[r²SCAN] Co3BeGe2 (P-6m2), no spin: V/N = 13 Å3/atom